First-principles data

PBEsol predicts that Pd$_{11}$SiIn$_{4}$ (C2, #5) (pair in the far arrangement) has a density of states within about 0.4 eV of the Fermi energy of 0.411 states/eV per atom. LDA gives La$_{3}$InGe (Fmmm, #69) a density of states within about 0.4 eV of the Fermi energy of 0.907 states/eV per atom. LDA gives neutral platinum on the iridium site (Pt$_\text{Ir}$) in Ir$_{2}$RhPt (P4/mmm, #123) (simulation box of 32 atoms) a density of states within about 0.4 eV of the Fermi energy of 1.317 states/eV per atom. MS-B86bl predicts that TaW$_{6}$Mo (P4/mmm, #123) has a density of states within about 0.4 eV of the Fermi energy of 0.412 states/eV per atom. r2SCAN+SOC predicts that a neutral Pt vacancy (site 2 of 3) in Mg2Pt5Sb (Pbam) (32-atom cell) has a density of states within about 0.4 eV of the Fermi energy of 0.348 states/eV per atom. HSE06+D3(BJ) gives a neutral missing selenium atom (v$_\text{Se}$) (site 9 of 9) in Pt$_{5}$SSe$_{9}$ (P3m1, #156) (simulation box of 60 atoms) a density of states within about 0.4 eV of the Fermi energy of 0.148 states/eV per atom. r2SCAN gives Hf$_{4}$Zr$_{3}$CN$_{6}$ (Cm, #8) a density of states within about 0.4 eV of the Fermi energy of 0.294 states/eV per atom. r2SCAN gives Nb$_{2}$GaB (P6$_{3}$/mmc, #194) a density of states within about 0.4 eV of the Fermi energy of 0.285 states/eV per atom. r2SCAN predicts that antimony substituting for silicon (Sb$_\text{Si}$) in SrPt$_{3}$Si$_{2}$ (P6/mmm, #191) (16.7% Sb-doped) has a density of states within about 0.4 eV of the Fermi energy of 0.461 states/eV per atom. r2SCAN predicts that bismuth substituting for antimony (Bi$_\text{Sb}$) in La$_{2}$AsSb (R-3m, #166) (substituted fraction x = 1/7) has a density of states within about 0.4 eV of the Fermi energy of 0.125 states/eV per atom. PBEsol gives nickel substituting for palladium (Ni$_\text{Pd}$) (14-fold site) in Mg$_{2}$Pd$_{4}$In$_{3}$ (P-3m1, #164) (substituted fraction x = 1/16) a density of states within about 0.4 eV of the Fermi energy of 0.368 states/eV per atom. PBEsol gives W$_{4}$C$_{3}$Si (P6$_{3}$/mmc, #194) a density of states within about 0.4 eV of the Fermi energy of 0.572 states/eV per atom. r2SCAN gives Nb11AsTe4 (Cm) a density of states within about 0.4 eV of the Fermi energy of 0.555 states/eV per atom. r2SCAN+D3(BJ) predicts that Ti substituting for Nb (site 3 of 3) in NbSe2 (P-6m2) (1 in 12) has a density of states within about 0.4 eV of the Fermi energy of 0.650 states/eV per atom, a spin polarization near E$_{F}$ of 9.33 % and a largest on-site spin moment of 0.552 μB. optPBE-vdW predicts that 1T-PdTe$_{2}$ has a density of states within about 0.4 eV of the Fermi energy of 0.525 states/eV per atom. LDA (VWN) gives TiCu$_{5}$ (F-43m, #216) a density of states within about 0.4 eV of the Fermi energy of 0.607 states/eV per atom. WC gives La$_{6}$CO$_{5}$ (C2/m, #12) a density of states within about 0.4 eV of the Fermi energy of 0.378 states/eV per atom. PBEsol gives Ca6Cu2N4SO (I4/mmm) a density of states within about 0.4 eV of the Fermi energy of 0.464 states/eV per atom, a shear modulus (VRH average) of 46.66 GPa, a Young's modulus E in the Hill approximation of 118.3 GPa, a maximum zone-centre vibrational frequency of the computational cell of 681.7 1/cm, a mixing energy relative to Ca$_{3}$CuN$_{2}$O and Ca$_{3}$CuN$_{2}$S in the P4/mmm structure of 22.51 meV per atom and a Voigt-Reuss-Hill Poisson ratio ν$_{VRH}$ of 0.268. PBEsol predicts that neutral tin on the rhodium site (Sn$_\text{Rh}$) in CaRh$_{3}$Sn$_{2}$ (P6mm, #183) (simulation box of 36 atoms) has a density of states within about 0.4 eV of the Fermi energy of 0.429 states/eV per atom. PBEsol gives a neutral Y vacancy (next to 4 Bi and 2 Se) in Y5Bi4Se (I4/m) (30-atom cell) a density of states within about 0.4 eV of the Fermi energy of 0.245 states/eV per atom. r2SCAN predicts that neutral platinum on the gallium site (Pt$_\text{Ga}$) in MnIrPtGa (I-4m2, #119) (simulation box of 32 atoms) has a density of states within about 0.4 eV of the Fermi energy of 0.318 states/eV per atom, a spin polarization near E$_{F}$ of -5.52 %, a total spin magnetic moment of the cell of 0.983 μB and a largest on-site spin moment of 3.967 μB. PBEsol predicts that Li substituting for Cu (next to 4 Ag and 8 Al) in AgCu3Al12 (Fmmm) (1 in 6) (remark: doubtful: it relaxed to a cell whose proportions differ from the given one's by over 8%) has a density of states within about 0.4 eV of the Fermi energy of 0.295 states/eV per atom. r2SCAN+D3(BJ) predicts that oxygen substituting for nitrogen (O$_\text{N}$) (site 1 of 3) in Ta$_{2}$Nb$_{4}$CN$_{5}$ (P-6m2, #187) (substituted fraction x = 1/20) has a density of states within about 0.4 eV of the Fermi energy of 0.235 states/eV per atom. PBEsol gives a neutral missing hafnium atom (v$_\text{Hf}$) (site 2 of 3) in Hf$_{3}$ZrTi$_{2}$N$_{6}$ (P1, #1) (simulation box of 36 atoms) a density of states within about 0.4 eV of the Fermi energy of 0.321 states/eV per atom. r2SCAN+rVV10 gives Fe3Co4NiB4 (Cmm2) a density of states within about 0.4 eV of the Fermi energy of 0.537 states/eV per atom, a spin polarization near E$_{F}$ of -52.94 % and a largest on-site spin moment of 2.563 μB. PBEsol gives neutral interstitial oxygen (O$_\text{i}$) in KMo$_{6}$S$_{8}$ (R-3, #148) (simulation box of 30 atoms) a density of states within about 0.4 eV of the Fermi energy of 0.508 states/eV per atom. r2SCAN+SOC gives VMo$_{8}$ (I4/mmm, #139) a density of states within about 0.4 eV of the Fermi energy of 0.572 states/eV per atom. HSE06 gives silver substituting for zinc (Ag$_\text{Zn}$) in LaZnSi (P-6m2, #187) (substituted fraction x = 1/8) a density of states within about 0.4 eV of the Fermi energy of 0.503 states/eV per atom. PBEsol predicts that Ti$_{6}$Sn$_{2}$Pt (P-62m, #189) has a density of states within about 0.4 eV of the Fermi energy of 1.041 states/eV per atom. TM predicts that lead substituting for indium (Pb$_\text{In}$) (14-fold site) in SrSc$_{2}$In$_{3}$ (P4/mmm, #123) (substituted fraction x = 1/12) has a density of states within about 0.4 eV of the Fermi energy of 0.753 states/eV per atom. r2SCAN+rVV10 predicts that TaMo$_{11}$Ir$_{4}$ (P1, #1) (pair in the far arrangement) has a density of states within about 0.4 eV of the Fermi energy of 0.972 states/eV per atom. PBEsol gives iron substituting for cobalt (Fe$_\text{Co}$) (site 4 of 4) in Co$_{7}$Cu (R-3m, #166) (14.3% Fe-doped) a density of states within about 0.4 eV of the Fermi energy of 1.069 states/eV per atom, a spin polarization near E$_{F}$ of -52.64 %, a total spin magnetic moment of the cell of 11.84 μB and a largest on-site spin moment of 2.227 μB.